First-principles data

Q: What does a learned potential, on a structure that the potential relaxed and DFT didn't give for HfNbSi in P-62m?
A: The mean atomic volume of the structure optimised with a machine-learned potential and not with DFT is 17.55 Å^3/atom, the MLIP formation energy (MLIP-relaxed structure, no DFT relaxation) is -0.676 eV atom⁻¹ and the MLIP energy above competing phases (MLIP-relaxed structure, no DFT relaxation) is 80 meV/atom.